Formula; Symmetry; Case; Method; Remark; Result
SiO2 on Si(110); -; "Si atom (bonded to 3 Si at 2.37 to 2.53 Å; 2.0 Å from the defect's centre; 3.0 Å into the Si from the interface) at a Si vacancy (charge 0; 4.8 Å into the Si from the interface) in a stack"; r²SCAN ΔSCF on HSE06 geometries; "atoms' shifts narrowly missed their lab check; one small model of the interface; the frozen core made Si's shifts 12% too large in test molecules"; defect-induced shift in the Si 2p binding energy of the same atom 0.15 eV
gas-phase reaction Bi(iPr)Cl2 → BiCl2 + iPr; -; -; PBE0-D3(BJ); not checked against measurements; "bond dissociation energy at 298 K (as an enthalpy) 184.5 kJ mol⁻¹; entropy of reaction at 298 K and 1 bar 187 J/(mol K)"
amorphous phase of In-Ga-Zn-O with 4:2:3 cation stoichiometry; -; "Zn atom (bonded to 4 O; 3.83 Å from the defect) at an O vacancy holding one H (charge -1; as H on metal; the missing O was bonded to 2 In and 2 Zn; nearest metals Zn at 1.8 Å, Zn at 1.9 Å, In at 2.1 Å, In at 2.5 Å and Zn at 3.6 Å)"; DFT-r2SCAN; "such values missed their lab check; a learned potential made the glass; it may ionize in a larger cell; metals trap two of the electrons, and in HSE06 such forms are almost never as stable as charge +1"; "zinc-67 quadrupolar coupling C_Q 34.4 MHz; electric field gradient asymmetry parameter 0.49"
1T-SnS₂ monolayer, free-standing, with one top-side S point vacancy and one Rh atom; -; where it lands from above; r²SCAN+rVV10; -; "net Bader charge of Rh -0.08 e; Rh magnetic moment (Hirshfeld) 0.38 μB; net magnetic moment (spin) 1 μB; d_min(Rh–S) 2.35 Å; d_min(Rh–Sn) 2.47 Å"
the gas-phase reaction MoO2Br2 + SiH(OSiH3)3 → MoO2(Si(OSiH3)3)Br + HBr; -; "second reactant: a molecular model of a hydride; surface modeled: silica"; ωB97M-V//ωB97X-D3(BJ); "not checked against measurements; another of the model's groups binds in the highest saddle, which may lie too low"; activation enthalpy at 298 K relative to the separated reactants on the singlet surface 155.8 kJ mol⁻¹
bare wurtzite ZnO(10-10); -; ordered monolayer of the thiol C12H26S (R-SH → RS* + H*, R = dodecyl, H* on a surface anion), 4.47 molecules per nm², 3 per cell; r²SCAN+rVV10 on rev-vdW-DF2 geometries; "this kind of calculation missed its lab check; such changes were mostly too negative"; work function change upon coating (vacuum level shift, no band bending) -0.81 eV
elementary step N₂H₄* → NH₂NH* + H* on NH-covered Ir(111) with 7.8 preadsorbed NH per nm²; -; 1.03 nm² cell; harmonic transition-state theory on RPBE//rev-vdW-DF2; any barrier to entering the layer is left out; common logarithm of the reaction probability per surface collision from the gas phase at 300 °C, layer blocking not included -13.3
Ti(NH)F adsorbed on TiN(100) exposing both N and Ti atoms; -; -; RPBE//rev-vdW-DF2; the same calculation in rev-vdW-DF2 missed its lab check; E_f (vs. Ti(s), HF(g), NH₃(g), H₂(g)) -1.54 eV
gaseous SnMe3(OSiMe3); -; name: trimethyl(trimethylsiloxo)tin; ωB97M-V//ωB97X-D3(BJ); the ion is at best metastable; "fraction of the relaxed anion's excess-electron orbital outside the occupied free-atom shells 5 %; r_rms (added-electron orbital, anion at its optimized geometry) 2.2 Å"
decomposition of surface-bound CH₃CH₂CH₂C to surface-bound CH₂CH₂CH₂C and hydrogen adatom on Ru(0001); -; -; optB88-vdW//rev-vdW-DF2; not checked against measurements; reaction energy for separately adsorbed reactants and products -0.14 eV
pair of neutral Fe and Mo atoms in vacuum; -; lowest electronic state found, classical scattering by the repulsive part of the potential, Fe striking Mo at rest, by laboratory energy; scalar-relativistic r²SCAN; not checked against measurements; "stopping cross section due to elastic nuclear collisions at 158 eV 260 eV Å²; stopping cross section due to elastic nuclear collisions at 475 eV 512 eV Å²; stopping cross section due to elastic nuclear collisions at 1582 eV 994 eV Å²; stopping cross section due to elastic nuclear collisions at 4746 eV 1580 eV Å²"
gas-phase ion-pair formation e⁻ + EtNH2 → CH2NH2⁺ + CH3⁻ + e⁻; -; parent molecule: ethylamine; PBE0-D3(BJ)//ωB97X-D3(BJ); not checked against measurements; thermodynamic threshold energy at 0 K 9.83 eV
a free-standing (100) film of 3 cation layers cut from antipolar orthorhombic (Pbca) ZrO2; -; indexed on a 10.1 × 5.3 × 5.1 Å cell, bare; one-shot HSE06 on r²SCAN+rVV10 orbitals and geometries; "this method missed its lab check; it may have no barrier to the lower form; only metastable; the k-mesh can miss a band edge"; "E_vac − E_VBM(bulk) on the side with the higher vacuum level 8.68 eV; IP (bulk VBM, lower-vacuum-level side) 8.34 eV"
sulfur at the coincidence interface joining Ir(111) to a graphene bilayer; -; one solute atom per 0.83 nm², matched at 13:16 surface cells, rotated by 13.9°, graphene strained by -0.5% and -0.5%; r²SCAN+rVV10; "not checked against measurements; an idealized interface, with no sites tried inside the graphene"; segregation energy at the most stable site, relative to a substitutional site in bulk Ir (negative = favorable segregation) -3.58 eV
calcium-doped Hf₀.₅Zr₀.₅O₂ in the polar Pca2_1 phase, Ca on 9.38% of cation sites with compensating V_O on 4.69% of O sites; -; stress-free, one quasi-random Zr15Hf14Ca3O61 cell, uniform polarization reversal with oxygen crossing the cation planes, through Pbcm; DFT-PBEsol; "the same calculation in r2SCAN+rVV10 missed its lab check; a more distorted form of the stress-free polar phase is lower; real films switch at far lower fields"; "intrinsic Ec from the steepest slope of the path (forward) 22.5 MV/cm; ideal coercive field from the steepest point of the switching energy profile, backward 18.8 MV/cm"
AlN; P63mc; wurtzite structure, in uniaxial strain normal to (0001), lateral lattice held; RPBE; -; "true tensile stress at 1.2% strain 4.12 GPa; true tensile stress at 3% strain 10.2 GPa; true tensile stress at 6% strain 19.6 GPa; true tensile stress at 9% strain 27.4 GPa; true tensile stress at 12% strain 32.9 GPa; true tensile stress at 15% strain 34.3 GPa"
low-density amorphous structure of InGaZnO₄ at 5.53 grams per cubic centimetre; -; "O atom (bonded to 1 Ga and 2 Zn; 3.01 Å from the defect) at an O vacancy holding two H (charge 0; as two H on metals; the missing O was bonded to 1 Ga and 2 Zn; nearest metals Zn at 1.7 Å, Ga at 2.2 Å, Zn at 2.6 Å, Zn at 3.3 Å and Ga at 3.7 Å)"; DFT-r2SCAN; "such values missed their lab check; a learned potential made the glass; includes a lasting rearrangement of the glass"; "¹⁷O C_Q 5.15 MHz; electric field gradient asymmetry parameter 0.36"
gaseous Mo(O)MeCl; -; name: chloro(methyl)oxomolybdenum; ωB97X-D3(BJ); -; "Mo–O interatomic distance 1.649 Å; Mo–C interatomic distance 2.112 Å; Mo–Cl interatomic distance 2.286 Å; bond angle ∠(C–Mo–Cl) 117 degrees; bond angle ∠(C–Mo–O) 115 degrees; bond angle ∠(Cl–Mo–O) 128 degrees"
As diffusion along the Σ5(210)[001] STGB in fcc Cu; -; -; DFT-r2SCAN; "this method missed its lab check; may depend on the cell's width"; "Q ∥ [12̄0] (incl. any defect formation) 1.21 eV; change in diffusion activation energy from bulk to boundary (direction of lowest activation energy) -0.67 eV; difference between grain-boundary and bulk activation energies plus segregation energy (lowest-barrier direction) -1.37 eV"
silicon–chlorine bond cleavage in SiH₃-Cl by HF under aqueous conditions; -; 3 further explicit waters, etchant at 1 mol/L, associative path; ωB97M-V/C-PCM//B3LYP-D4; "this method missed its lab check; the change with temperature is unreliable; rough, as its top isn't a saddle"; log10 of the reaction rate per bond in 1/s from the Eyring equation at 80 °C with 1 M etchant 6.9
amorphous phase of In-Ga-Zn-O with 1:1:2 cation stoichiometry; -; "Zn atom (bonded to 4 O; 3.99 Å from the defect) at an O vacancy (charge +2; the missing O was bonded to 1 In, 1 Ga and 2 Zn; nearest metals Zn at 1.8 Å, In at 2.3 Å, Zn at 2.5 Å, Zn at 3.0 Å and Ga at 3.1 Å)"; DFT-r2SCAN; "such values missed their lab check; a learned potential made the glass; includes a lasting rearrangement of the glass"; "zinc-67 quadrupolar coupling C_Q 19.1 MHz; electric field gradient asymmetry parameter 0.87"
gas-phase abstraction Ru(cymene)(chd) + OH → Ru(cyclo[C(C(CH3)2)CHCHC(CH3)CHCH])(chd) + H2O; -; chd: 1,3-cyclohexadiene, cymene: p-cymene; PW6B95-D3(BJ)//ωB97X-D3(BJ); the same calculation in ωB97M-V missed its lab check on activation energies; 298 K activation enthalpy for the doublet channel measured from the separated-reactant asymptote -50.8 kJ mol⁻¹
gaseous tetrakis(tert-butoxo)titanium (Ti(OtBu)4); -; "C atom (bonded to 3 H and C; one of 12 alike), isolated molecule"; PBEsol ΔSCF on r²SCAN+rVV10 geometries; -; "C 1s XPS binding energy on the vacuum scale with single-line experimental calibration 290.07 eV; C 1s chemical shift referenced to the carbon atom bonded to 4 H in the free CH₄ molecule -0.77 eV"
gaseous GaCl(OH); -; name: chloro(hydroxo)gallium; ωB97X-D3(BJ); -; "net atomic charge of gallium in the Hirshfeld scheme 0.44 e; net atomic charge of chlorine in the Hirshfeld scheme -0.22 e; Hirshfeld partial charge of the OH fragment -0.22 e; Hirshfeld ρs(Ga) 0.71; Hirshfeld ρs(Cl) 0.14; spin population (Hirshfeld) of the hydroxido ligand 0.15"